- ferroelectric orthorhombic hafnium dioxide, F–La defect pair (F_O–La_Hf): HSE06 binding energy for F_O• + La_Hf× ⇌ (F_O–La_Hf)• (isolated defects minus complex) 0.23 eV, binding energy for F_O• + La_Hf′ ⇌ (F_O–La_Hf)× (isolated defects minus complex) 0.37 eV, binding energy for F_O′ + La_Hf′ ⇌ (F_O–La_Hf)′′ (isolated defects minus complex) 0.35 eV
- ordered Hf0.5Zr0.5O2 (Pc), W–vacancy defect pair (W_Hf–V_Hf), long-range-ordered alloy: PBE0 (remark: W_Hf–v_Hf can rearrange into a lower defect; v_Hf can rearrange into a lower defect; a level of W_Hf–v_Hf may be missing) binding energy for W_Hf•• + V_Hf′′′′ ⇌ (W_Hf–V_Hf)′′ (isolated defects minus complex) 1.70 eV, binding energy for W_Hf• + V_Hf′′′′ ⇌ (W_Hf–V_Hf)′′′ (isolated defects minus complex) 0.87 eV
- monoclinic zirconium oxide, C–H defect pair (C_O–H_i): HSE06 (remark: C_O–H_i(+7) may not be converged; C_O(+6) may not be converged) binding energy for C_O•••••• + H_i• ⇌ (C_O–H_i)••••••• (isolated defects minus complex) -0.58 eV
- α-quartz silicon dioxide (P3_221), Ga–Ge defect pair (Ga_Si–Ge_Si): r²SCAN binding energy for Ga_Si× + Ge_Si× ⇌ (Ga_Si–Ge_Si)× (isolated defects minus complex) 0.03 eV